## InAl$_7$N$_8$ (space group Cm), Fe$_{\mathrm{i}}$ defect, an ordered alloy, with the pure elements as reservoirs
rev-vdW-DF2 with HSE06 band edges results
remark: a lower state may be missing; not checked against measurements
formation energy with Fermi level in mid gap: 4.78 eV
most stable charge with Fermi level in mid gap: 2 e

## h-BN, Si$_{\mathrm{i}}$ defect, with the pure elements as reservoirs
HSE06 results
remark: a lower state may be missing; not checked against measurements
formation energy with Fermi level in mid gap: 6.89 eV
most stable charge with Fermi level in mid gap: 0.00 e
formation energy with Fermi level at valence band top (charge +2): 1.81 eV
formation energy with Fermi level at valence band top (charge +1): 4.22 eV
formation energy with Fermi level at valence band top (charge 0): 6.89 eV
formation energy with Fermi level at valence band top (charge -1): 10.86 eV

## ZnInGaO$_4$ (space group R3m), F$_{\mathrm{i}}$ defect, with the pure elements as reservoirs
r²SCAN with HSE06 band edges results
remark: a lower state may be missing; not checked against measurements
formation energy with Fermi level in mid gap: -0.03 eV
most stable charge with Fermi level in mid gap: -1 e

## GeSi$_3$ (space group P$\bar{4}$m2), N$_{\mathrm{Ge}}$ defect, an ordered alloy, with the pure elements as reservoirs
r²SCAN with HSE06 band edges results
remark: not checked against measurements
formation energy with Fermi level in mid gap: 1.50 eV
most stable charge with Fermi level in mid gap: 0.00 e

## 3C-SiC (space group F-43m), interstitial Al, with the pure elements as reservoirs
rev-vdW-DF2 with HSE06 band edges results
remark: a lower state may be missing; an unsure finite-size correction; not checked against measurements
formation energy with Fermi level in mid gap: 4.67 eV
most stable charge with Fermi level in mid gap: 3 e

## C (space group Fd-3m), interstitial O, with the pure elements as reservoirs
rev-vdW-DF2 with HSE06 band edges results
remark: a lower state may be missing; not checked against measurements
formation energy with Fermi level in mid gap: 7.15 eV
most stable charge with Fermi level in mid gap: 0.00 e

## 2H-WS$_2$, Er$_{\mathrm{W}}$ defect, with the pure elements as reservoirs
rev-vdW-DF2 with HSE06 band edges results
remark: the guest's 4f shell is frozen; not checked against measurements
formation energy with Fermi level in mid gap: 0.03 eV
most stable charge with Fermi level in mid gap: -1 e

## w-AlN, Zn$_{\mathrm{Al}}$ defect, with the pure elements as reservoirs
r²SCAN with HSE06 band edges results
remark: not checked against measurements
formation energy with Fermi level in mid gap: 3.28 eV
most stable charge with Fermi level in mid gap: -1 e

## α-quartz SiO$_2$, Zn$_{\mathrm{i}}$ defect, with the pure elements as reservoirs
rev-vdW-DF2 with HSE06 band edges results
remark: a lower state may be missing; an unsure finite-size correction; not checked against measurements
formation energy with Fermi level in mid gap: 2.60 eV
most stable charge with Fermi level in mid gap: 2 e

## cristobalite-like GeSe$_2$ (space group I$\bar{4}$2d), P$_{\mathrm{Ge}}$ defect, with the pure elements as reservoirs
HSE06 results
remark: not checked against measurements
formation energy with Fermi level in mid gap: 1.24 eV
most stable charge with Fermi level in mid gap: 1 e
formation energy with Fermi level at valence band top (charge +1): 0.01 eV
formation energy with Fermi level at valence band top (charge -1): 3.25 eV

## HfZrO4 (space group Cmmm), Na on Hf's site, with the pure elements as reservoirs
rev-vdW-DF2 with HSE06 band edges results
remark: not checked against measurements
formation energy with Fermi level in mid gap: 6.76 eV
most stable charge with Fermi level in mid gap: -3 e

## c-BP, C$_{\mathrm{i}}$ defect, with the pure elements as reservoirs
HSE06 results
remark: a lower state may be missing; not checked against measurements
formation energy with Fermi level in mid gap: 5.78 eV
most stable charge with Fermi level in mid gap: 0.00 e
formation energy with Fermi level at valence band top (charge +1): 4.84 eV
formation energy with Fermi level at valence band top (charge 0): 5.78 eV
formation energy with Fermi level at valence band top (charge -1): 7.42 eV

## B-Nb2O5 (space group C2/c), interstitial H, with the pure elements as reservoirs
rev-vdW-DF2 with HSE06 band edges results
remark: a lower state may be missing; not checked against measurements
formation energy with Fermi level in mid gap: -1.07 eV
most stable charge with Fermi level in mid gap: 1 e

## zinc blende CdS (space group F$\bar{4}$3m), Sb$_{\mathrm{Cd}}$ defect, with the pure elements as reservoirs
r²SCAN with HSE06 band edges results
remark: not checked against measurements
formation energy with Fermi level in mid gap: 1.85 eV
most stable charge with Fermi level in mid gap: 1 e

## AlSb (space group F-43m), Zr on Al's site, with the pure elements as reservoirs
rev-vdW-DF2 with HSE06 band edges results
remark: not checked against measurements
formation energy with Fermi level in mid gap: 1.47 eV
most stable charge with Fermi level in mid gap: 1 e

## ferroelectric orthorhombic HfO$_2$, C$_{\mathrm{Hf}}$ defect, with the pure elements as reservoirs
HSE06 results
remark: a hybrid suits this metal reservoir poorly; not checked against measurements
formation energy with Fermi level in mid gap: 9.11 eV
most stable charge with Fermi level in mid gap: 0.00 e
formation energy with Fermi level at valence band top (charge +4): 5.96 eV
formation energy with Fermi level at valence band top (charge +3): 6.62 eV
formation energy with Fermi level at valence band top (charge +2): 7.28 eV
formation energy with Fermi level at valence band top (charge 0): 9.11 eV

## rhombohedral BaTiO3 (space group R3m), interstitial C, with the pure elements as reservoirs
HSE06 results
remark: a lower state may be missing; not checked against measurements
formation energy with Fermi level in mid gap: 1.78 eV
most stable charge with Fermi level in mid gap: 4 e
formation energy with Fermi level at valence band top (charge +4): -6.80 eV
formation energy with Fermi level at valence band top (charge +2): -0.95 eV
formation energy with Fermi level at valence band top (charge -1): 9.06 eV
formation energy with Fermi level at valence band top (charge -2): 12.79 eV

## zinc blende InP (space group F$\bar{4}$3m), Sb$_{\mathrm{In}}$ defect, with the pure elements as reservoirs
r²SCAN+rVV10 with HSE06 band edges results
remark: not checked against measurements
formation energy with Fermi level in mid gap: 2.01 eV
most stable charge with Fermi level in mid gap: 2 e

## alpha-TeO2 (space group P41212), interstitial C, with the pure elements as reservoirs
rev-vdW-DF2 with HSE06 band edges results
remark: a lower state may be missing; not checked against measurements
formation energy with Fermi level in mid gap: 1.65 eV
most stable charge with Fermi level in mid gap: 2 e

## rhombohedral LaAlO3 (space group R-3c), H on O's site, with the pure elements as reservoirs
rev-vdW-DF2 with HSE06 band edges results
remark: not checked against measurements
formation energy with Fermi level in mid gap: 4.02 eV
most stable charge with Fermi level in mid gap: 1 e

## rutile GeO$_2$ (space group P4$_2$/mnm), As$_{\mathrm{Ge}}$ defect, with the pure elements as reservoirs
HSE06 results
remark: a lower state may be missing; not checked against measurements
formation energy with Fermi level in mid gap: 1.55 eV
most stable charge with Fermi level in mid gap: 1 e
formation energy with Fermi level at valence band top (charge +1): -0.36 eV

## cubic BAs, Co$_{\mathrm{i}}$ defect, with the pure elements as reservoirs
rev-vdW-DF2 with HSE06 band edges results
remark: a lower state may be missing; not checked against measurements
formation energy with Fermi level in mid gap: 3.15 eV
most stable charge with Fermi level in mid gap: 0.00 e

## ferroelectric LiNbO$_3$ (space group R3c), Zn$_{\mathrm{Nb}}$ defect, with the pure elements as reservoirs
HSE06 results
remark: a hybrid suits this metal reservoir poorly; not checked against measurements
formation energy with Fermi level in mid gap: 7.60 eV
most stable charge with Fermi level in mid gap: -3 e
formation energy with Fermi level at valence band top (charge +3): 6.04 eV
formation energy with Fermi level at valence band top (charge +2): 6.33 eV
formation energy with Fermi level at valence band top (charge +1): 7.95 eV
formation energy with Fermi level at valence band top (charge -3): 15.44 eV

## 2H-MoS2 (space group P63/mmc), interstitial N, with the pure elements as reservoirs
r²SCAN+rVV10 with HSE06 band edges results
remark: a lower state may be missing; not checked against measurements
formation energy with Fermi level in mid gap: 2.54 eV
most stable charge with Fermi level in mid gap: -1 e

## GaAl$_7$N$_8$ (space group Cm), Cd$_{\mathrm{Al}}$ defect, an ordered alloy, on the 2a site with 4 N neighbours at a mean 1.90 Å, with the pure elements as reservoirs
HSE06 results
remark: a lower state may be missing; not checked against measurements
formation energy with Fermi level in mid gap: 4.95 eV
most stable charge with Fermi level in mid gap: -1 e
formation energy with Fermi level at valence band top (charge +1): 6.42 eV
formation energy with Fermi level at valence band top (charge 0): 6.64 eV
formation energy with Fermi level at valence band top (charge -1): 7.57 eV

## ferroelectric LiTaO$_3$ (space group R3c), Na$_{\mathrm{Ta}}$ defect, with the pure elements as reservoirs
rev-vdW-DF2 with HSE06 band edges results
remark: not checked against measurements
formation energy with Fermi level in mid gap: 8.65 eV
most stable charge with Fermi level in mid gap: -4 e

## ceria (CeO2) (space group Fm-3m), Zn on Ce's site, with the pure elements as reservoirs
rev-vdW-DF2 with HSE06 band edges results
remark: not checked against measurements
formation energy with Fermi level in mid gap: 9.62 eV
most stable charge with Fermi level in mid gap: -2 e

## YAG (Y3Al5O12) (space group Ia-3d), As on O's site, with the pure elements as reservoirs
rev-vdW-DF2 with HSE06 band edges results
remark: not checked against measurements
formation energy with Fermi level in mid gap: 9.40 eV
most stable charge with Fermi level in mid gap: 1 e

## As$_2$Se$_3$ (space group C2/m), Hf$_{\mathrm{As}}$ defect, on the 4i site with 6 Se neighbours at a mean 2.68 Å, with the pure elements as reservoirs
rev-vdW-DF2 with HSE06 band edges results
remark: not checked against measurements
formation energy with Fermi level in mid gap: -3.26 eV
most stable charge with Fermi level in mid gap: 1 e

## diamond cubic Si, Sr$_{\mathrm{Si}}$ defect, with the pure elements as reservoirs
HSE06 results
remark: not converged with the cell's size; not checked against measurements
formation energy with Fermi level in mid gap: 3.57 eV
most stable charge with Fermi level in mid gap: 0.00 e
formation energy with Fermi level at valence band top (charge +1): 3.08 eV
formation energy with Fermi level at valence band top (charge 0): 3.57 eV

## cubic Y$_2$O$_3$ (space group Ia$\bar{3}$), Nb$_{\mathrm{Y}}$ defect, on the 8a site with 6 O neighbours at a mean 2.28 Å, with the pure elements as reservoirs
r²SCAN with HSE06 band edges results
remark: not checked against measurements
formation energy with Fermi level in mid gap: 1.90 eV
most stable charge with Fermi level in mid gap: 2 e

## YAl$_3$N$_4$ (space group Cm), Mo$_{\mathrm{Y}}$ defect, an ordered alloy, with the pure elements as reservoirs
r²SCAN with HSE06 band edges results
remark: not checked against measurements
formation energy with Fermi level in mid gap: 1.94 eV
most stable charge with Fermi level in mid gap: 2 e